Ta$_2$Cr$_2$CoNi (Amm2) | DFT-r2SCAN | mean Bader basin volume V$_{Bader}$ of Ta: 14.9 Å3 | mean Bader basin volume V$_{Bader}$ of Cr: 11.7 Å3 | mean Bader basin volume V$_{Bader}$ of Co: 12.7 Å3 | mean Bader basin volume V$_{Bader}$ of Ni: 13.2 Å3
Sr3Zn2Si4 (C2/m) | DFT-r2SCAN | mean Bader basin volume V$_{Bader}$ of Sr: 19.7 Å3 | mean Bader basin volume V$_{Bader}$ of Zn: 20.6 Å3 | mean Bader basin volume V$_{Bader}$ of Si: 27.5 Å3
Ti$_5$IrGa$_2$ (I4/mmm) | DFT-r2SCAN | mean Bader basin volume V$_{Bader}$ of Ti: 11.5 Å3 | mean Bader basin volume V$_{Bader}$ of Ir: 26.8 Å3 | mean Bader basin volume V$_{Bader}$ of Ga: 19.7 Å3
Pd8SnSi2 (C2/m) | DFT-r2SCAN | mean Bader basin volume V$_{Bader}$ of Pd: 16.3 Å3 | mean Bader basin volume V$_{Bader}$ of Sn: 17.1 Å3 | mean Bader basin volume V$_{Bader}$ of Si: 9.9 Å3
CmIO$_5$ (C2/c) | DFT-r2SCAN | average Bader volume of Cm: 17.0 Å3 | mean Bader basin volume V$_{Bader}$ of I: 8.7 Å3 | mean Bader basin volume V$_{Bader}$ of O: 15.3 Å3
Bi4ScYLa2 (P2/m) | r²SCAN+rVV10 | mean Bader basin volume V$_{Bader}$ of La: 24.7 Å3 | mean Bader basin volume V$_{Bader}$ of Y: 17.5 Å3 | mean Bader basin volume V$_{Bader}$ of Sc: 13.6 Å3 | mean Bader basin volume V$_{Bader}$ of Bi: 45.0 Å3
Ru$_2$ZnGa$_2$ (P4/mbm) | DFT-r2SCAN | mean Bader basin volume V$_{Bader}$ of Ru: 17.2 Å3 | mean Bader basin volume V$_{Bader}$ of Zn: 13.3 Å3 | mean Bader basin volume V$_{Bader}$ of Ga: 12.5 Å3
Mg$_3$Ag$_2$Ga$_4$ (C2/m) | DFT-r2SCAN | mean Bader basin volume V$_{Bader}$ of Mg: 6.8 Å3 | mean Bader basin volume V$_{Bader}$ of Ag: 27.0 Å3 | mean Bader basin volume V$_{Bader}$ of Ga: 22.9 Å3
SrIn2As2O7 (R32) | DFT-r2SCAN | mean Bader basin volume V$_{Bader}$ of Sr: 18.7 Å3 | mean Bader basin volume V$_{Bader}$ of In: 15.3 Å3 | mean Bader basin volume V$_{Bader}$ of As: 21.3 Å3 | mean Bader basin volume V$_{Bader}$ of O: 18.1 Å3
FeZrTe (F-43m) | DFT-r2SCAN | mean Bader basin volume V$_{Bader}$ of Fe: 14.7 Å3 | mean Bader basin volume V$_{Bader}$ of Zr: 14.8 Å3 | mean Bader basin volume V$_{Bader}$ of Te: 26.1 Å3
Mg$_3$Al$_{11}$ (Immm) | DFT-r2SCAN | mean Bader basin volume V$_{Bader}$ of Mg: 7.0 Å3 | mean Bader basin volume V$_{Bader}$ of Al: 21.3 Å3
LaRh$_2$Zn$_4$ (P4$_2$/mnm) | DFT-r2SCAN | mean Bader basin volume V$_{Bader}$ of La: 20.8 Å3 | mean Bader basin volume V$_{Bader}$ of Rh: 20.9 Å3 | mean Bader basin volume V$_{Bader}$ of Zn: 14.0 Å3
Ag2CeRb2Se4 (C2/m) | r²SCAN+rVV10 | mean Bader basin volume V$_{Bader}$ of Rb: 27.8 Å3 | mean Bader basin volume V$_{Bader}$ of Ag: 20.4 Å3 | mean Bader basin volume V$_{Bader}$ of Ce: 19.5 Å3 | mean Bader basin volume V$_{Bader}$ of Se: 34.0 Å3
K$_3$PbIn$_3$I$_8$ (R$\bar{3}$m) | r²SCAN+rVV10 | mean Bader basin volume V$_{Bader}$ of K: 22.8 Å3 | mean Bader basin volume V$_{Bader}$ of Pb: 27.3 Å3 | mean Bader basin volume V$_{Bader}$ of In: 32.9 Å3 | mean Bader basin volume V$_{Bader}$ of I: 55.3 Å3
Fe$_2$Sb$_3$Te (Pm) | DFT-r2SCAN | mean Bader basin volume V$_{Bader}$ of Fe: 13.0 Å3 | mean Bader basin volume V$_{Bader}$ of Sb: 24.7 Å3 | mean Bader basin volume V$_{Bader}$ of Te: 26.3 Å3
Fr$_2$HCl (R$\bar{3}$m) | r²SCAN+rVV10 | mean Bader basin volume V$_{Bader}$ of Fr: 46.1 Å3 | mean Bader basin volume V$_{Bader}$ of H: 20.6 Å3 | mean Bader basin volume V$_{Bader}$ of Cl: 38.7 Å3
CsS$_2$O$_4$ (P2$_1$/c) | DFT-r2SCAN | mean Bader basin volume V$_{Bader}$ of Cs: 36.9 Å3 | mean Bader basin volume V$_{Bader}$ of S: 13.4 Å3 | mean Bader basin volume V$_{Bader}$ of O: 18.5 Å3
Tl3PbCl5 (P41) | r²SCAN+rVV10 | mean Bader basin volume V$_{Bader}$ of Tl: 29.5 Å3 | mean Bader basin volume V$_{Bader}$ of Pb: 23.0 Å3 | mean Bader basin volume V$_{Bader}$ of Cl: 29.0 Å3
MnFeSi (P$\bar{6}$2m) | DFT-r2SCAN | mean Bader basin volume V$_{Bader}$ of Mn: 10.7 Å3 | mean Bader basin volume V$_{Bader}$ of Fe: 11.8 Å3 | mean Bader basin volume V$_{Bader}$ of Si: 13.7 Å3
Ca$_2$Ag$_3$Sn$_2$ (C2/m) | DFT-r2SCAN | mean Bader basin volume V$_{Bader}$ of Ca: 15.2 Å3 | mean Bader basin volume V$_{Bader}$ of Ag: 24.6 Å3 | mean Bader basin volume V$_{Bader}$ of Sn: 31.9 Å3
La$_2$Ni$_2$Ru (C2/c) | DFT-r2SCAN | mean Bader basin volume V$_{Bader}$ of La: 21.9 Å3 | mean Bader basin volume V$_{Bader}$ of Ni: 16.5 Å3 | mean Bader basin volume V$_{Bader}$ of Ru: 22.5 Å3
ThV$_2$Al$_{20}$ (Fd$\bar{3}$m) | DFT-r2SCAN | mean Bader basin volume V$_{Bader}$ of Th: 23.1 Å3 | mean Bader basin volume V$_{Bader}$ of V: 14.8 Å3 | mean Bader basin volume V$_{Bader}$ of Al: 16.3 Å3
InBaF5 (C2/c) | DFT-r2SCAN | mean Bader basin volume V$_{Bader}$ of Ba: 25.6 Å3 | mean Bader basin volume V$_{Bader}$ of In: 11.4 Å3 | mean Bader basin volume V$_{Bader}$ of F: 17.7 Å3
Th(BH$_4$)$_3$ (Fm$\bar{3}$c) | DFT-r2SCAN | mean Bader basin volume V$_{Bader}$ of Th: 20.8 Å3 | mean Bader basin volume V$_{Bader}$ of B: 3.7 Å3 | mean Bader basin volume V$_{Bader}$ of H: 9.8 Å3